Simulation summary

When an O atom (bonded to 1 In, 1 Ga and 2 Zn; 3.96 Å from the defect) at interstitial H (charge +1; as a hydroxyl; nearest metals Ga at 2.5 Å, Zn at 2.5 Å, In at 3.0 Å, Ga at 3.4 Å and In at 3.4 Å) in non-crystalline In–Ga–Zn oxide with [In]:[Ga]:[Zn] = 1:4:1 is calculated with LAK on r2SCAN geometries (remark: such values missed their lab check; a learned potential made the glass), the ¹⁷O NMR quadrupolar coupling parameter C_Q is -1.32 MHz.
When a Zn atom (bonded to 4 O; 2.96 Å from the defect) at interstitial H (charge +1; as a hydroxyl; nearest metals Zn at 2.4 Å, In at 2.7 Å, Ga at 2.8 Å, In at 2.8 Å and Zn at 3.0 Å) in non-crystalline In–Ga–Zn oxide with [In]:[Ga]:[Zn] = 5:1:3 is calculated with DFT-r2SCAN (remark: not checked against measurements; a learned potential made the glass; without the cell's charged background, about 0.2 eV higher per unit of positive charge; with the core hole its sign may differ), the initial-state Zn 1s binding energy relative to the average for zinc in the defect-free film is 0.37 eV and the initial-state Zn 1s core-level binding energy shift relative to the same atom in the defect-free structure is 0.27 eV.
When He trapped at a vacancy of Cu in CuAl2 (I4/mcm) (He next to 10 Al and 3 Cu, one Al atom moved from its own site to a site of Cu) is calculated with DFT-r2SCAN (remark: rough, from a coarse k-mesh), the V<sub>rel</sub> is 8.5 Å³.
We ran scalar-relativistic r2SCAN on the antimony–platinum neutral-atom pair in isolation (antimony projectile, platinum target at rest, energies in the laboratory system, classical scattering by the repulsive branch of the lowest state identified) (remark: not checked against measurements) and found that its nuclear stopping cross section per target atom at a projectile energy of 162 eV is 437 eV Å², its nuclear stopping cross section per target atom at a projectile energy of 487 eV is 874 eV Å², its nuclear stopping cross section per target atom at a projectile energy of 1624 eV is 1690 eV Å² and its nuclear stopping cross section per target atom at a projectile energy of 4872 eV is 2850 eV Å².